Simulation summary

According to DD-PBE0 on HSE06 geometries, a substitutional C atom adjacent to a substitutional N atom in Ge (at the measured lattice, charge 0, spin 1/2, about C3v symmetry, nucleus: Ge with 1 C at 1.99 Å and 3 Ge at 2.47 to 2.50 Å, 1.99 Å from the atom with the most spin, mean of 3 alike) (remark: the isotropic part lacks core polarization) has an isotropic component of the germanium-73 hyperfine tensor of 8.26 MHz and a b(⁷³Ge) (hyperfine tensor with A∥ = a + 2b) of -0.22 MHz.
According to r2SCAN on HSE06 geometries, Hg on the Ge site in rutile GeO2 (space group P42/mnm, no. 136) (charge 0, spin 1, about D2h symmetry, nucleus: Ge with 6 O at 1.84 to 1.91 Å, 3.49 Å from the atom with the most spin, mean of 4 alike) (remark: the isotropic part lacks core polarization) has an isotropic component of the germanium-73 hyperfine tensor of 0.49 MHz and a b(⁷³Ge) (hyperfine tensor with A∥ = a + 2b) of -0.17 MHz.